| compound | space group | case | theory | remark | result |
|---|---|---|---|---|---|
| InGaZnO4 | P2/m | complex of Sn on the Ga site and F in an interstitial position, Ga and Zn ordered in rows, charge 0, atom: F with 1 Sn at 2.03 Å, 2 Zn at 2.04 Å and 6 O at 2.38 to 2.45 Å, part of the defect | r²SCAN ΔSCF | such values missed their lab check, which had only other elements | core-level F 1s binding-energy shift (relative to F on O's site at charge +1) -1.44 eV; initial-state part of the F 1s shift (relative to F on O's site at charge +1) -1.74 eV; final-state (screening) part of the F 1s shift (relative to F on O's site at charge +1) 0.30 eV |
| first Si-N hydrolysis intermediate (silicon nitride cluster model Si(NH2)3-N(SiH3)2, H2SO4-assisted, aqueous) | - | 3 further explicit waters, etchant at 1 mol/L, its parts already together, associative path; at this point: adduct | ωB97M-V/SMD//B3LYP-D4 | - | Si-N Wiberg bond order (bond to the leaving group) 0.75; intrinsic atomic orbital charge on the central Si 1.72 e; intrinsic atomic orbital charge on the leaving N -1.33 e; Si-O Wiberg bond order (new bond) 0.43 |
| diamond cubic Si | Fd-3m | interstitial Cl, in its lowest form at each charge | HSE06 | - | relaxation volume (charge +1, Fermi level at the valence band top) 20.5 Å³; relaxation volume (charge +1, Fermi level at the conduction band bottom) 17.7 Å³; slope of the formation energy with tensile biaxial strain in the (001) plane (charge +1, Fermi level at the valence band top) -158 meV/%; slope of the formation energy with tensile strain under uniaxial stress along [110] (charge +1, Fermi level at the valence band top, minimum over orientations) -150 meV/%; slope of the formation energy with tensile strain under uniaxial stress along [110] (charge +1, Fermi level at the valence band top, maximum over orientations) 3 meV/% |
| hydroxylated monoclinic HfO2(-111), with 2.3 terminal OH and 2.3 bridging OH per nm² | - | O atom (in HMoO3; bonded to Mo, and to Hf of the surface; one of 2 alike) of the adsorbed product of the step O-MoO2Cl* + H2O → O-MoO2(OH)* + HCl (earlier: MoO2Cl2 binds at O-H and loses Cl as HCl), coverage 0.76 per nm² | HSE06 ΔSCF on r²SCAN+rVV10 geometries | its lab check passed, but had no case like this; the product may have lower forms | core-level O 1s binding energy (from the vacuum level of the adsorbate-free surface, calibrated to one measured line) 535.93 eV; core-level O 1s binding-energy shift (relative to the substrate's own line) 0.73 eV |
| H3O⁺-assisted cleavage of the Si–O bond by HF in water for the Si(OSiH3)F2-OSiH3 cluster model of SiO2 | - | associative mechanism, 3 additional explicit waters, preformed etchant complex at 1 mol/L | PBE0-D3(BJ)/SMD//B3LYP-D4 | this method missed its lab check | Gibbs energy barrier at 25 °C (largest rise from the reactants or any minimum reached first) 55.6 kJ/mol; log10 of the Eyring rate per bond in s⁻¹ (25 °C, 1 mol/L of preassociated etchant) 3.1 |
| S-substituted monoclinic ZrO2(-111) (3.0 O/nm² replaced, initially bare surface) | - | reaction O(surface) + 1/2 S2(g) → S(surface) + 1/2 O2(g), surface area of 1.33 nm² per cell | RPBE//r²SCAN+rVV10 | not checked against measurements | mean reaction energy (from zero up to this coverage) 1.60 eV |
| isolated Ta⁰–Ir⁰ atom pair | - | lowest-energy spin-unrestricted solution found | scalar-relativistic r²SCAN | spin-contaminated, so the true ground state's may differ | net number of unpaired spins (0.8 Å apart) 2; net number of unpaired spins (0.9 Å apart) 2; net number of unpaired spins (1.4 Å apart) 0.00; net number of unpaired spins (1.5 Å apart) 0.00; net number of unpaired spins (1.6 Å apart) 0.00 |
| amorphous mixed oxide of indium, gallium and zinc in the atomic proportions 1:1:2 | - | O atom (neighbours Zn at 1.91 Å (which has 4 O), Zn at 1.92 Å (5 O), In at 2.14 Å (6 O)), undefected host, quenched structure no. 4, broadening width 1 eV, energies corrected to reproduce the experimental peak in ZnO | LAK with a full core hole on r²SCAN geometries | such values missed their lab check; a learned potential made the glass | onset of the O K-edge absorption (where the cross-section reaches 0.25 Mb) 531.33 eV; centroid of the O K-edge absorption (over 528 to 548 eV) 538.38 eV; peak energy of the O K-edge absorption (1st of 2 peaks) 533.1 eV; peak energy of the O K-edge absorption (2nd of 2 peaks) 539.7 eV |
| 4H-SiC | - | La on the C site, polytype 4H, h site of the C sublattice, charge q = -1, relaxed geometry with off-site La | HSE06 (partly with r²SCAN force constants) + T-matrix | not checked against measurements; the defect's scattering is probably a little low; a weak resonance can come from the cell's size; from a small supercell, whose images affect the defect strongly | resonant phonon-scattering frequency 3.5 THz |
| first transition state in the aqueous cleavage of the Si-H bond of Si(GeH3)(OH)2-H (a cluster model of SiGe) by HF | - | 3 further explicit waters, etchant at 1 mol/L, associative path; at this point: Si-F forms and 2 H transfers | B3LYP-D4/C-PCM | - | Si-H distance (bond to the leaving group) 1.482 Å; magnitude of the imaginary frequency 501 cm-1; Si-F distance (forming bond) 1.903 Å; angle between the forming bond and the bond to the leaving group 84 degrees |
| Ru(10-11) slab with adsorbed cyclo[C(C(C)(CH3))CHCHC(C)CHCH] | - | - | RPBE//rev-vdW-DF2 | the same calculation in rev-vdW-DF2 missed its lab check | formation energy (against CH4(g) and H2(g)) 11.49 eV |
| crystalline SiGe (F-43m) containing 6.25 Sb_Ge impurities per hundred Ge sites (1.5×10²¹ cm⁻³) | - | chemically ordered alloy, periodic neutral impurities, r2SCAN lattice of the undoped host, spin-orbit coupling neglected | HSE06 on r²SCAN geometries | this method missed its lab check; the sampled k-points may miss some valleys | optical effective mass (undoped host with as many electrons in jellium) 0.374 m_e; unscreened plasma energy (undoped host with as many electrons in jellium) 2.32 eV |